DFT-PBE run on ZnSnN2 (P-6m2), (11-20) surface, 7.4 Å film finished: average nearest-neighbor distance = 2.066 Å, separation of the film's two opposite outermost atomic planes = 5.686 Å, smallest interatomic separation = 2.021 Å
DFT-PBE run on AuNa2KO2(001) (Pnnm), d_slab = 5.9 Å finished: average nearest-neighbor distance = 2.233 Å, separation of the film's two opposite outermost atomic planes = 4.077 Å, smallest interatomic separation = 2.041 Å
DFT-PBE run on TiSiO4 (I41md), (110) surface, 8.8 Å film finished: average nearest-neighbor distance = 1.764 Å, separation of the film's two opposite outermost atomic planes = 8.529 Å, smallest interatomic separation = 1.715 Å
PBE+D3(BJ) run on HfZrSe2Te2 (P2/m), sheet, 1 layer finished: average nearest-neighbor distance = 2.744 Å, thickness between the outermost atoms = 3.729 Å, lattice parameter along the a axis = 3.817 Å, length of lattice vector b = 6.609 Å